Calculated properties

1. ordered Hf1.5Ti0.5CTe (No. 164): SevenNet-l3i5 (machine-learned potential) C44 38.40 GPa, Hill-averaged Poisson ratio 0.360, polycrystalline longitudinal elastic wave velocity vl 4.499 km/s, speed of sound (shear waves, polycrystal) 2.107 km/s, θD^el 273.0 K
2. intermetallic NiAu2CuSn2 (No. 71): PET-OMat-S (machine-learned potential) min. optical phonon freq. at Γ (imag. as negative) 47.33 cm-1
3. iron palladium aluminum carbide (Fe2PdAlC) (No. 123): r²SCAN (remark: doubtful) volume 12.0 A^3/atom
4. sodium indium sulfide (NaInS2) (No. 166): GW (G0W0@PBE) computed energy band gap 2.93 eV [observed: band gap 2.3 eV]
5. Rb2SnSeTe (No. 11): BLYP electron band mass 0.38 m0
6. barium lead titanium oxide (Ba2PbTiO6) (No. 225), under biaxial strain of +3% in the (001) plane: WC volume 14.6 A^3/atom
7. Ba2MgS2Br2 (I4/mmm), +3.6% biaxial strain in the (001) plane, other dimensions held: SevenNet-0 (machine-learned potential) strain-induced change in total energy 19.63 meV atom⁻¹, ⟨σ∥⟩ (tension positive) 2.640 GPa
8. barium scandium oxide (Ba2ScO4) (No. 139): SevenNet-l3i5 (machine-learned potential) volume 17.2 A^3/atom
9. orthorhombic bismuth nickelate (No. 62): GGA-PBEsol electronic DOS in a window of about ±0.4 eV centered on the Fermi energy 0.487 states/eV per atom
10. Zn2SiAs3 (No. 8): MVS electronic DOS in a window of about ±0.2 eV centered on the Fermi energy 0.172 states/eV per atom
11. double perovskite Ba2MgWO6 (Fm-3m): WC (remark: doubtful: it includes the strain energy of another functional's geometry) E_form -2.83 eV per atom
12. D0a MoNi3: GGA-PBEsol E_form -0.12 eV per atom
13. PbCd3Se2S2 (P1), P1 order with 68% unlike pairs: r²SCAN (remark: doubtful: it includes the strain energy of another functional's geometry) E_form -0.67 eV per atom
14. intermetallic Sc2RuAu (No. 225): r²SCAN ρ_calc 9.068 g cm⁻³, average nearest-neighbor distance 2.847 Å, cell length a 6.574 Å, mean distance between the gold site and the 8 closest atoms 2.847 Å
15. potassium cobalt sulfide (KCo2S2) (No. 139): HSE computed energy band gap 0.00 eV
16. gold aluminum indium selenide (AuAl3In2Se8) (No. 81): HSE E_form -0.77 eV per atom
17. intermetallic MnFeCo3Ni3 (No. 99), under biaxial strain of +2.4% in the (001) plane: GGA-PBEsol computed energy band gap 0.00 eV
18. lead cadmium beryllium selenide (Pb2CdBeSe4) (No. 156): LDA computed energy band gap 0.60 eV
19. intermetallic Ag3Sn (No. 194), under biaxial strain of +1.6% in the (10-10) plane: r²SCAN (remark: doubtful) electronic DOS in a window of about ±0.2 eV centered on the Fermi energy 0.266 states/eV per atom
20. PdNi6Ge4 (P3m1): PBEsol+DMFT maximum dynamically screened moment of a d shell in the paramagnetic state 0.151 Bohr magnetons, highest instantaneous on-site magnetic moment of the d electrons 1.014 Bohr magnetons, mass enhancement m*/m 1.402
21. intermetallic TiNi2Zn (No. 123): HSEsol θD^el 359.9 K
22. intermetallic Pd2Cu3In2 (No. 12): MACE-MPA-0 (machine-learned potential) E_form -0.21 eV per atom
23. Ga3B3As4Sb2 (No. 156): r²SCAN cell length a 3.808 Å, cell parameter along the c axis 18.97 Å, ρ_calc 5.470 g cm⁻³, average nearest-neighbor distance 2.286 Å
24. intermetallic Ti2WHf3 (No. 123): BEEF-vdW computed energy band gap 0.00 eV
25. Hf4Mo3 (C2/m): r²SCAN-L computed energy band gap 0.00 eV
26. rosiaite-type nickel antimonate (No. 162), external pressure of 4.5 GPa: PET-OMat-S (machine-learned potential) volume 11.5 A^3/atom
27. intermetallic Co2Pt2Ni3Al7 (No. 123): GGA-PBEsol electronic DOS in a window of about ±0.4 eV centered on the Fermi energy 0.455 states/eV per atom, Voigt–Reuss–Hill shear modulus 65.93 GPa, E_VRH 177.1 GPa, C11 236.0 GPa, C12 152.8 GPa, C13 174.9 GPa
28. In7GaP2As6 (Pmm2), -1% biaxial strain in the (001) plane: AM05 computed energy band gap 0.00 eV
29. PdAg (Pmmn): EAM (force field) Voigt–Reuss–Hill shear modulus 37.92 GPa, E_VRH 104.1 GPa, Hill-averaged Poisson ratio 0.373, polycrystalline longitudinal elastic wave velocity vl 4.073 km/s, speed of sound (shear waves, polycrystal) 1.833 km/s, θD^el 245.5 K
30. intermetallic V2RhNi (No. 123): r²SCAN electronic DOS in a window of about ±0.2 eV centered on the Fermi energy 1.096 states/eV per atom, average Fermi velocity 3.315 10⁵ m/s
31. scandium tantalum sulfide (ScTaS4) (No. 10): BEEF-vdW volume 23.1 A^3/atom
32. intermetallic Y3Zn4Al2 (No. 12): HSE volume 20.8 A^3/atom